First-principles data

formula & method & remark & log10 of the forward rate constant in s⁻¹ (200 °C) & log10 of the forward rate constant in s⁻¹ (300 °C) & log10 of the forward rate constant in s⁻¹ (400 °C) & log10 of the backward rate constant in s⁻¹ (300 °C, per site at unit coverages) \\
\hline
NCCN_ad → 2 CN_ad on Mo(110) & harmonic transition-state theory on rev-vdW-DF2 & this method missed its lab check on barriers & 9.0 & 9.8 & 10.3 & 0.4 \\